{"compound": "m-HfO2", "system": "oxygen vacancy neighboring nitrogen incorporated on the oxygen sublattice (V_O–N_O), on O bonded to 4 Hf at 2.20 Å on average and O bonded to 3 Hf at 2.08 Å on average, magnetization 1 μB per cell at charge +2 and 0 μB per cell at charge +1, not the lowest-energy form at charge +2", "method": "r²SCAN", "remark": "one charge is never the lowest (negative U); such barriers missed their lab check, and real ones can be far lower", "height of the crossing point above the initial-state minimum in the configuration coordinate diagram, electron capture at q = +2 [eV]": 2.19}
{"compound": "an N vacancy near the interface of pseudomorphic Al0.5Ga0.5N on GaN(0001)", "system": "1.5 Å into the Al0.5Ga0.5N from interface 2, the N face, (000-1), of GaN against Al0.5Ga0.5N, at a site bonded to 2 Al + 2 Ga", "method": "HSE", "remark": "one site in one model", "total spin magnetic moment (q = +2) [μB]": 1, "minimum Ga–Ga distance across the vacancy (q = +2) [Å]": 3.54, "Hirshfeld spin on the main spin-bearing atom, Ga, q = +2 [μB]": 0.17}
{"compound": "Ir thermal ALD on Ir(111) with Ir(CH2CHCH2)(CO)3 as the precursor and N2H4 as the co-reactant", "system": "doses: 10 Pa for 2 s then 100 Pa for 10 s, with 5 s purges", "method": "a mean-field microkinetic model on optB88-vdW//rev-vdW-DF2 (worse than guessing on published processes)", "remark": "this model missed its lab check; the model has no sink for the precursor's carbon, so any that stays limits growth; self-limited growth, with solid C favoured; growth that counts as self-limited may still rise with the dose", "net growth per cycle of iridium at a deposition temperature of 200 °C [atoms/nm²]": 3.0}
{"compound": "α-cristobalite SiO2(101) with 4.9 single silanols per nm²", "system": "reaction O-WCl3(OH)* + H2O → O-WCl2(OH)2* + HCl (co-reactant's ligand exchange; following O-H* + WCl5 → O-WCl4* + HCl and then O-WCl4* + H2O → O-WCl3(OH)* + HCl; the grafted W is bonded to one O and one OH of the surface), 1.63 nm² cell", "method": "transition-state theory on RPBE//r2SCAN+rVV10", "remark": "r2SCAN+rVV10 missed its lab check on barriers; a higher saddle may lie on the way; a lower path may exist", "lg(r/s⁻¹) per free surface site, gas → TS, 1 Torr, 300 °C": 2.1, "lg(r/s⁻¹) per free surface site, gas → TS, 1 Torr, 400 °C": 2.1, "log10 of the rate constant in s⁻¹ from the adsorbed state at 100 °C": 2.5, "log10 of the rate constant in s⁻¹ from the adsorbed state at 200 °C": 4.6, "log10 of the rate constant in s⁻¹ from the adsorbed state at 300 °C": 5.9, "log10 of the rate constant in s⁻¹ from the adsorbed state at 400 °C": 6.9}